When the ruthenium gallium carbide Ru₃GaC [Pm3̄m] is calculated with DFT-HSE06, the Poisson's ratio (Hill average) is 0.264, the longitudinal speed of sound in a polycrystal is 6.983 km/s, the transverse speed of sound in a polycrystal is 3.955 km/s and the elastic Debye temperature is 563.4 K.
We ran MS2 on Ge₄RuP₄ [P1] (-0.75% uniaxial strain along [100]) and found that its hole mass (harmonic mean over directions) is 1.256 m_e.